Calculated properties

r2SCAN ΔSCF gives an In atom (with a share of the trapped electrons; neighbours O at 2.12, 2.23, 2.25 and 2.41 Å; nearest metal Zn at 2.58 Å; 1.67 Å from the defect) at an O vacancy (charge 0; the missing O was bonded to 1 In, 1 Ga and 1 Zn; nearest metals In at 1.7 Å, Zn at 2.0 Å, Ga at 2.1 Å, Zn at 2.8 Å and Ga at 3.1 Å) in a-InGaZnO4 (cooling rate 3 K/ps) (remark: not checked against measurements; a learned potential made the glass; it may ionize in a larger cell) a ΔBE(In 3d) relative to the In mean in the defect-free film of -0.66 eV.